Calculated properties

## Ga₄Al₂SbPAs₄ (C2), under biaxial strain of +2% in the (001) plane
DFT-PBEsol results
hole mass (harmonic mean over directions): 0.090 m_e
energy relative to the unstrained cell: 5.852 meV/atom
mean in-plane stress, positive in tension: 2.034 GPa

## ordered CdSe₀.₅Te₀.₅ (Pmn2₁)
PBEsol+D3 results
hole mass (harmonic mean over directions): 0.168 m_e

## ordered Bi₂S₁.₅Te₁.₅ (R3m), under biaxial strain of +1% in the (0001) plane
PBE+D3(BJ) results
remark: doubtful: the gap is so narrow that the bands may be inverted
hole mass (harmonic mean over directions): 0.390 m_e

## InGa₂B₂As₅ (I4̄m2)
LAK results
hole mass (harmonic mean over directions): 0.150 m_e

## SnGeSi₂O₈ (Pmmm)
revPBE+D3(BJ) results
hole mass (harmonic mean over directions): 1.480 m_e

## Cs₂Se₃ (Cmc2₁), using the Cs₂Te₃ cell parameters
DFT (LDA) results
hole mass (harmonic mean over directions): 2.800 m_e

## Ca₂OF₂ (Cmmm), at 1.5 GPa
DFT (LDA) results
remark: doubtful
hole mass (harmonic mean over directions): 2.532 m_e

## PbSrF₄ (R3̄m)
optB88-vdW results
hole mass (harmonic mean over directions): 4.828 m_e
shear modulus (Hill average): 25.25 GPa
Young's modulus (Hill average): 68.44 GPa
elastic constant C11: 111.5 GPa
elastic constant C12: 59.66 GPa

## BIn₂N₃ (P3m1)
DFT-PBE results
hole mass (harmonic mean over directions): 0.175 m_e

## zinc-blende ZnS
DFT-PBE results
hole mass (harmonic mean over directions): 0.363 m_e
highest zone-centre vibration of the computed cell: 309.4 cm⁻¹
measured: hole mass = 0.59 m_e (zincblende, 300 K)

## ordered Sn₀.₅Si₀.₅O₂ (Pmmm)
DFT-PBE results
hole mass (harmonic mean over directions): 1.724 m_e

## wurtzite aluminium nitride, +2.4% [0001]/[112̄0] shear strain
DFT (LDA) results
hole mass (harmonic mean over directions): 0.715 m_e
energy relative to the unstrained cell: 2.124 meV/atom
shear stress: 2.761 GPa

## ordered Hf₀.₅Zr₀.₅O₂ (R3̄m)
DFT-r2SCAN results
hole mass (harmonic mean over directions): 0.706 m_e

## Ruddlesden–Popper Sr₃Ti₂O₇, -1.6% uniaxial deformation along [110]
optB88-vdW results
hole mass (harmonic mean over directions): 1.439 m_e

## GaAlSe₃ (Cm)
DFT-PBEsol results
hole mass (harmonic mean over directions): 0.761 m_e

## RbLaHf₂S₆ (P4/mmm)
DFT-PBE results
hole mass (harmonic mean over directions): 0.694 m_e